First-principles data

Within GW (G₀W₀@PBE), LiCuBr2 (P-4m2) (+0.75% biaxial strain in the (001) plane) is found to have a calculated bandgap energy of 3.1 eV.